DFT results

## perovskite phase of DyAlO3, Pnma phase, no external stress, a ≤ b ≤ c in pseudocubic notation
PBEsol on r²SCAN+rVV10 geometries results
remark: not checked against measurements
average dysprosium Born charge along a: 3.75 e
site-averaged b-axis Born effective charge of dysprosium: 4.00 e
mean cc component of the Born effective charge tensor of Dy: 4.00 e
average aluminum Born charge along a: 2.94 e
site-averaged b-axis Born effective charge of aluminum: 2.93 e
mean cc component of the Born effective charge tensor of Al: 2.93 e